DFT results

We ran r2SCAN on an O atom (bonded to 4 In; 2.71 Å from the defect) at an O vacancy holding one H (charge +1; as H on metal; the missing O was bonded to 4 In; nearest metals In at 2.2 Å, In at 2.3 Å, In at 2.5 Å, In at 2.5 Å and Ga at 3.5 Å) in amorphous InGaZnO4 of low density (5.53 g/cm³) (remark: such values missed their lab check; a learned potential made the glass) and found that its ¹⁷O quadrupole coupling constant (C_Q) is 3.01 MHz and its asymmetry parameter of the nuclear quadrupole interaction is 0.57.